DFT results

Compound, System, Method, Remark, Result
amorphous SiO₂ surface with 4.1 OH groups per square nanometer, "reaction O-H* + Si2H6 → O-SiH2(SiH3)* + H2 (first ligand exchange), 1.45 nm² cell", HSE06-D3(BJ)//r2SCAN+rVV10 with a ωB97M-V cluster correction, not checked against measurements; one patch of a glass that a learned potential made, "adsorption energy prior to reaction (negative values indicate binding) -0.63 eV; ΔE from infinitely separated reactants to infinitely separated products -1.08 eV; reaction energy ΔEr before product desorption, referenced to the separated reactants -1.13 eV; desorption energy of the gaseous byproduct 0.05 eV"
amorphous InGaZnO₄, "O atom (bonded to 1 In, 1 Ga and 2 Zn at 1.90 to 2.23 Å), defect-free, quenched sample 3", HSE06 on r2SCAN geometries, "such values missed their lab check; a learned potential made the glass; the sign means little, as η is near 1", ¹⁷O C_Q 1.90 MHz